Computed values

## beta-Si3N4 (P63/m), C on Si's site, net spin 1 μB at charge -3 and 0 μB at charge -4
r2SCAN meta-GGA results
remark: one charge is never the lowest (negative U); it has rearranged away from the named sites; the same atoms are lower as another defect; an unsure charge correction; the carrier changes its orbital on the way; such barriers missed their lab check, and real ones can be far lower
classical capture barrier from the configuration-coordinate curves (electron capture at charge -3): 0.70 eV
Marcus capture barrier (electron capture at charge -3): 0.36 eV
Marcus capture barrier (hole capture at charge -4): 1.09 eV

## (dimethylamino)trimethylsilane adsorbed on clean Ru(101̄0), intact molecule, surface coverage 1.09 nm^-2
rev-vdW-DF2 results
remark: the same calculation in r2SCAN+rVV10 missed its lab check; at best metastable, as a reacted form is lower in r2SCAN+rVV10
adsorption energy (negative if bound): -1.61 eV

## monoclinic HfO2 (P21/c), Nb on Hf's site next to Zr on Hf's site, charge -1, spin 1, about C1 symmetry, nucleus: O with 1 Zr at 1.99 Å, 1 Hf at 2.07 Å and 1 Nb at 2.12 Å, 2.12 Å from the atom with the most spin
DD-PBE0 on HSE06 geometries results
isotropic ¹⁷O hyperfine coupling a: 3.25 MHz
axial ¹⁷O hyperfine coupling b (A∥ = a + 2b): -1.37 MHz
quadrupole coupling eQVzz/h of ¹⁷O: -1.33 MHz
net spin on the atom (in its Voronoi cell): 0.072 electrons

## the reaction (Cp)* → CHCHCHCHCH* on Ir(100)
rev-vdW-DF2 results
remark: this method missed its lab check
activation barrier from the adsorbed reactant: 0.94 eV